Computed values

A Si atom (bonded to 1 H at 1.74 Å and 4 C at 1.89 to 1.95 Å; bonded to the added H; 4.7 Å into the 4H-SiC from the interface) at interstitial H (charge -1; 5.5 Å into the 4H-SiC from the interface) in a stack of SiO₂/4H-SiC(1-100) was studied in r2SCAN ΔSCF on HSE06 geometries (remark: atoms' shifts narrowly missed their lab check; one small model of the interface; the frozen core made Si's shifts 12% too large in test molecules), where its Si 2p binding energy shift with respect to the average in the interior of defect-free 4H-SiC equals -0.66 eV.

Substitutional scandium on the hafnium site in Hf1 O4 Si1 (I4₁/amd) (charge -1, atom: Si with 4 O at 1.61 to 1.63 Å, 3.0 Å from the defect) was studied in PBEsol ΔSCF on r2SCAN geometries (remark: such values missed their lab check; the frozen core may make Si's shifts 10 to 20% too large), where its change in silicon 2p binding energy from its perfect-crystal value equals -0.48 eV.

Within HSE06 ΔSCF, a Si atom (bonded to 3 O at 1.58 to 1.62 Å and 1 Cl at 2.00 Å; bonded to the added Cl; 4.2 Å into the amorphous SiO2 from the interface) at a Si dangling bond (backed by three O) with added Cl (charge 0; 4.6 Å into the amorphous SiO2 from the interface) in a stack of Si₀.₇₅Ge₀.₂₅(110)/SiO₂ heterostructure with the Si₀.₇₅Ge₀.₂₅ epitaxially strained to Si (remark: atoms' shifts narrowly missed their lab check; one small model of the interface; the frozen core made Si's shifts 12% too large in test molecules) is found to have a ΔBE (Si 2p, same atom, with defect minus without) of 0.55 eV.

Within r2SCAN ΔSCF on HSE06 geometries, a Si atom (bonded to 3 O at 1.61 to 1.62 Å and 1 Cl at 2.00 Å; bonded to the added Cl; 5.6 Å into the amorphous SiO2 from the other interface) at a Si dangling bond (backed by three O) with added Cl (charge 0; 5.7 Å into the amorphous SiO2 from the interface) in a stack of nitrided Si(001)/SiO₂ stack (remark: atoms' shifts narrowly missed their lab check; one small model of the interface; the frozen core made Si's shifts 12% too large in test molecules; includes this model's interface dipole) is found to have a Si 2p binding energy shift with respect to the average in the interior of defect-free silicon of 4.32 eV.

Within HSE06 ΔSCF, a Si atom (bonded to 4 N at 1.70 to 1.78 Å; 3.4 Å from the defect's centre; 3.2 Å into the amorphous Si3N4 from the interface at the N face (000-1) of Al0.25Ga0.75N) at an N vacancy (charge +1; 4.0 Å into the amorphous Si3N4 from the interface at the N face (000-1) of Al0.25Ga0.75N) in a stack of Si3N4 on the polar faces of Al0.25Ga0.75N (remark: atoms' shifts narrowly missed their lab check; one small model of the interface; the frozen core made Si's shifts 12% too large in test molecules) is found to have a Si 2p binding energy shift relative to the average inside the defect-free amorphous Si₃N₄ of 0.41 eV.

A defect pair of substitutional boron on the carbon site and substitutional germanium on the silicon site in 4H-SiC (4H polytype, charge -1, on the C site with 4 Si at 1.89 Å and the Si site with 4 C at 1.89 to 1.90 Å, atom: Si with 1 B at 1.90 Å and 3 C at 1.90 to 1.91 Å, 1.9 Å from the defect) was studied in PBEsol ΔSCF on r2SCAN geometries (remark: such values missed their lab check; the frozen core may make Si's shifts 10 to 20% too large), where its Si 2p binding energy shift with respect to the corresponding site in the pristine bulk equals -1.12 eV and its Si 2p core-level shift with respect to the site-averaged pristine bulk value equals -1.10 eV.

Within r2SCAN ΔSCF on HSE06 geometries, a Si atom (bonded to 3 O at 1.62 to 1.66 Å and 1 Si at 2.47 Å; 1.3 Å from the defect's centre; 5.6 Å into the amorphous SiO2 from the interface) at an O vacancy (charge 0; 5.6 Å into the amorphous SiO2 from the interface) in a stack of Si₀.₅Ge₀.₅(001)/SiO₂ heterostructure with the Si₀.₅Ge₀.₅ epitaxially strained to Si (remark: atoms' shifts narrowly missed their lab check; one small model of the interface; the alloy is an ordered stand-in; the frozen core made Si's shifts 12% too large in test molecules; includes this model's interface dipole) is found to have an EB(Si 2p) − ⟨EB⟩(Si 2p inside defect-free Si₀.₅Ge₀.₅) of 3.82 eV.

A Si atom (bonded to 1 H at 1.49 Å, 2 O at 1.63 Å and 1 Ge at 2.46 Å; bonded to the added H; 0.5 Å into the amorphous SiO2 from the Si0.75Ge0.25/SiO2 interface at the channel's upper face) at interstitial H (charge 0; spin moment 1 μB; 1.4 Å into the amorphous SiO2 from the Si0.75Ge0.25/SiO2 interface at the channel's upper face) in a stack of HfO₂/SiO₂ on s-Si₀.₇₅Ge₀.₂₅(001) (pseudomorphic to Si) was studied in HSE06 ΔSCF (remark: atoms' shifts narrowly missed their lab check; one small model of the interface; the alloy is an ordered stand-in; the mean of any spin-split line; the frozen core made Si's shifts 12% too large in test molecules; includes this model's interface dipole), where its EB(Si 2p) − ⟨EB⟩(Si 2p inside defect-free Si₀.₇₅Ge₀.₂₅) equals 2.11 eV.